First-principles data

Compound	Space group	Case	Method	Remark	Fermi contact hyperfine coupling a_iso of ¹⁷O [MHz]	¹⁷O anisotropic HFCC A_aniso (A∥ = A_iso + 2A_aniso) [MHz]	eQV_zz/h at the ¹⁷O nucleus [MHz]	Site spin magnetisation (Voronoi-cell integration) [electrons]
ferroelectric orthorhombic HfO2	-	H_i–F_O pair, charge -1, spin 1/2, on the O site with 3 Hf at a mean 2.10 Å, about C1 symmetry, nucleus: O with 3 Hf at 2.04 to 2.14 Å and 1 H at 2.31 Å, 2.14 Å from the atom with the most spin	PBEsol on HSE06 geometries	this charge is never the stable one; the electron may be partly the host's own	-14.0	-4.90	1.53	0.067
baddeleyite (ZrO2)	-	Pt_Zr center, charge -3, spin 1/2, about C1 symmetry, nucleus: O with 2 Zr at 1.98 to 2.09 Å and 1 Pt at 2.02 Å, 2.02 Å from the atom with the most spin	PBEsol on HSE06 geometries	this charge is never the stable one	-21.2	-3.18	-3.85	0.023
alpha-Al2O3	R-3c	vanadium (V, which isn't a vacancy) on Al's site, charge 0, spin 1, about C3 symmetry, nucleus: O with 4 Al at 1.85 to 1.97 Å, 3.89 Å from the atom with the most spin, mean of 3 alike	DD-PBE0 on HSE06 geometries	-	-0.38	-0.21	2.33	0.000